crystal  space group  case  functional  remark  result
(100) Zn3AuSr surface  I4mm  slab thickness = 8.5 Å  vdW-DF3-opt1  -  density of states N(E) averaged over approximately E_F ± 0.2 eV 0.558 states/eV per atom
(11-20) SnAgNd surface  P6_3mc  slab thickness = 4.7 Å  GGA-PBEsol  -  density of states N(E) averaged over approximately E_F ± 0.2 eV 1.794 states/eV per atom; spin polarization near E_F 53.34 %; max. atomic spin moment m_s 3.180 μB
TaSnTiS6  Cm  ultrathin sheet, 2 layers thick  r²SCAN+D3(BJ)  -  density of states N(E) averaged over approximately E_F ± 0.2 eV 0.285 states/eV per atom
In2PdPtBa  P4/nmm  -  WC  doubtful  density of states N(E) averaged over approximately E_F ± 0.2 eV 0.625 states/eV per atom